Relaxed structures from a DFT study of the reaction H2O* + O* → 2 OH* on Ir(111) precovered with 9.7 O per nm²

They can include metastable forms and reference structures, such as a clean host or a free molecule. Learned potentials proposed many of the starting structures, and made any amorphous part.

A slab (Ir96O10), relaxed in rev-vdW-DF2 with the first 64 atoms held:
106
Lattice="10.9144 0 0 -5.4572 9.4522 0 0 0 27.5" pbc="T T F"
Ir 1.364 0.788 6
Ir 4.093 0.788 6
Ir 6.822 0.788 6
Ir 9.55 0.788 6
Ir 0 3.151 6
Ir 2.729 3.151 6
Ir 5.457 3.151 6
Ir 8.186 3.151 6
Ir -1.364 5.514 6
Ir 1.364 5.514 6
Ir 4.093 5.514 6
Ir 6.822 5.514 6
Ir -2.729 7.877 6
Ir 0 7.877 6
Ir 2.729 7.877 6
Ir 5.457 7.877 6
Ir 0 0 8.228
Ir 2.729 0 8.228
Ir 5.457 0 8.228
Ir 8.186 0 8.228
Ir -1.364 2.363 8.228
Ir 1.364 2.363 8.228
Ir 4.093 2.363 8.228
Ir 6.822 2.363 8.228
Ir -2.729 4.726 8.228
Ir 0 4.726 8.228
Ir 2.729 4.726 8.228
Ir 5.457 4.726 8.228
Ir -4.093 7.089 8.228
Ir -1.364 7.089 8.228
Ir 1.364 7.089 8.228
Ir 4.093 7.089 8.228
Ir 0 1.575 10.456
Ir 2.729 1.575 10.456
Ir 5.457 1.575 10.456
Ir 8.186 1.575 10.456
Ir -1.364 3.938 10.456
Ir 1.364 3.938 10.456
Ir 4.093 3.938 10.456
Ir 6.822 3.938 10.456
Ir -2.729 6.301 10.456
Ir 0 6.301 10.456
Ir 2.729 6.301 10.456
Ir 5.457 6.301 10.456
Ir -4.093 8.665 10.456
Ir -1.364 8.665 10.456
Ir 1.364 8.665 10.456
Ir 4.093 8.665 10.456
Ir 1.364 0.788 12.684
Ir 4.093 0.788 12.684
Ir 6.822 0.788 12.684
Ir 9.55 0.788 12.684
Ir 0 3.151 12.684
Ir 2.729 3.151 12.684
Ir 5.457 3.151 12.684
Ir 8.186 3.151 12.684
Ir -1.364 5.514 12.684
Ir 1.364 5.514 12.684
Ir 4.093 5.514 12.684
Ir 6.822 5.514 12.684
Ir -2.729 7.877 12.684
Ir 0 7.877 12.684
Ir 2.729 7.877 12.684
Ir 5.457 7.877 12.684
Ir -0.004 0.018 14.889
Ir 5.462 0.02 14.888
Ir 4.08 2.349 14.886
Ir -1.349 2.369 14.904
Ir 1.378 2.366 14.921
Ir 6.809 2.368 14.909
Ir 0.013 4.733 14.921
Ir 2.737 4.705 14.918
Ir 5.447 4.734 14.911
Ir 8.186 4.704 14.918
Ir -4.075 7.101 14.902
Ir -1.361 7.089 14.928
Ir 1.355 7.085 14.88
Ir 4.093 7.07 14.894
Ir -2.731 9.444 14.937
Ir 2.726 9.426 14.894
Ir 8.19 1.51 17.053
Ir 6.866 3.878 17.149
Ir 2.767 6.333 17.102
Ir 5.36 6.301 17.14
Ir -2.736 6.362 17.144
Ir 1.437 8.705 17.131
Ir 4.021 8.664 17.111
Ir -0.085 1.53 17.175
Ir 2.742 1.573 17.222
Ir 5.532 1.562 17.183
Ir -1.424 3.846 17.164
Ir 1.364 3.946 17.235
Ir 4.148 3.988 17.182
Ir 0.055 6.32 17.204
Ir -4.105 8.607 17.162
Ir -1.374 8.632 17.16
O 1.292 0.725 18.43
O 4.155 0.738 18.436
O 2.787 3.182 18.448
O -1.418 5.471 18.398
O 6.804 5.524 18.376
O 5.344 7.891 18.444
O 0.095 7.959 18.434
O -0.087 3.092 18.478
O 5.529 3.145 18.473
O 1.48 5.604 18.462
